crystal	space group	system	theory	remark	result
AuCu2PS4	I-42m	-	optPBE-vdW	-	mean atomic volume 19.1 Å^3/atom
K2NiF4-type C2S	-	-	vdW-DF3-opt1	-	softest optical mode frequency at q = 0 (negative if unstable) 197.6 cm^-1
LaNi2P2	I4/mmm	-1% biaxial strain in the (001) plane	AM05	-	near-Fermi-level density of states (DOS, window half-width ≈ 0.2 eV) 0.357 states/eV per atom; strain energy 2.395 meV per atom; average in-plane normal stress (+ tensile, − compressive) -2.624 GPa
tetragonal HfTaNb₂N₄	P4mm	-	DFT-r2SCAN	-	mean atomic volume 10.9 Å^3/atom
orthorhombic Yb₂Ag₃RuSi₄	C222	-	optB88-vdW	doubtful: it includes the strain energy of another functional's geometry	formation energy per atom -0.37 eV per atom
cubic niobium(II) oxide	Pm-3m	+1% [111] uniaxial strain	DFT-HSE06	-	near-Fermi-level density of states (DOS, window half-width ≈ 0.2 eV) 0.233 states/eV per atom; strain energy 1.340 meV per atom; uniaxial stress (+ tensile, − compressive) 3.533 GPa
Cd5HgS4Se2	C2	-	PET-OMat-S+D3(BJ) (machine-learned potential)	-	transverse acoustic velocity vT in polycrystalline form 1.685 km s⁻¹; elastic Debye temperature θD 196.0 K
rocksalt lead(II) selenide	-	-1.2% [111] uniaxial strain	DFT-r2SCAN	-	softest optical mode frequency at q = 0 (negative if unstable) 28.05 cm^-1